Computed values

[r2SCAN + spin-orbit coupling] BeMgSe2 (I-42d), hole carriers: Seebeck coefficient at 900 K (doping 1e+18 per cm³) = 717 μV/K, Seebeck coefficient at 900 K (doping 1e+19 per cm³) = 519 μV/K, Seebeck coefficient at 900 K (doping 1e+20 per cm³) = 325 μV/K, Seebeck coefficient at 900 K (doping 1e+21 per cm³) = 151 μV/K
[DFT (r2SCAN)] Mn2YGe2 (I4/mmm): net moment = 0.0 μB per atom
[HSE06 + spin-orbit coupling] GaBiTeO6 (P312), hole carriers: Seebeck coefficient at 600 K (doping 1e+18 per cm³) = 580 μV/K, Seebeck coefficient at 600 K (doping 1e+19 per cm³) = 383 μV/K, Seebeck coefficient at 600 K (doping 1e+20 per cm³) = 198 μV/K, Seebeck coefficient at 600 K (doping 1e+21 per cm³) = 86 μV/K
[DFT (r2SCAN)] CaN6 (Fddd): electronic permittivity = 3.01, ionic permittivity = 4.13, refractive index = 1.73, birefringence = 0.387, reflectance below the gap = 0.072, electronic polarisability = 8.81 Å³ per formula unit
[DFT (r2SCAN)] Sr2CuAs2O8 (C2/m), T = 300 K: lattice thermal conductivity (a) = 1.8 W/(m K), lattice thermal conductivity (b) = 2.0 W/(m K), lattice thermal conductivity (c) = 1.5 W/(m K)
[r2SCAN+rVV10] ZnRh2Te4 (Fd-3m) (remark: without LO-TO splitting): top optical phonon = 233 cm⁻¹
[DFT (r2SCAN)] Li2C2O4 (P21/c): isochoric specific heat at 298 K = 1.20 J/(g K)
[DFT (r2SCAN)] kesterite-type ZnAg2GeS4, T = 300 K: frequency below which heat is carried in 100 nm grains (50%) = 39 cm-1, frequency below which heat is carried in 100 nm grains (90%) = 115 cm-1
[DFT (r2SCAN)] Sr5V3O12(O2) (P63/m): volume = 15 Å³ per atom
[DFT (r2SCAN)] SrRbPO4 (Pnma): energy of formation = -2.9 eV per atom
[DFT (r2SCAN)] ZnCaSrP2 (Cmc21) (remark: signs depend on the cell's orientation): piezoelectric stress coefficient (e15) = 0.15 C/m², piezoelectric stress coefficient (e24) = 0.39 C/m², piezoelectric stress coefficient (e31) = 0.13 C/m², piezoelectric stress coefficient (e32) = 0.72 C/m², piezoelectric stress coefficient (e33) = -1.09 C/m²
[HSE06 + spin-orbit coupling] HfZr2Se6 (P-3m1): undoped conductivity over relaxation time (a, 600 K) = 0.0044 ×10¹⁸ per Ω m s, undoped conductivity over relaxation time (a, 900 K) = 0.12 ×10¹⁸ per Ω m s